Simulation summary

a-InGaZnO4 cooled at a rate of 3 × 10¹² K/s, O atom (bonded to 2 Ga and 2 Zn; 3.39 Å from the defect) at an O vacancy holding one H (charge +1; as H on metal; the missing O was bonded to 2 In and 1 Ga; nearest metals Ga at 1.8 Å, In at 2.0 Å, In at 2.4 Å, Zn at 3.2 Å and Zn at 3.3 Å)
functional: LAK on r2SCAN geometries
remark: such values missed their lab check; a learned potential made the glass
quadrupole coupling C_Q of ¹⁷O: 3.05 MHz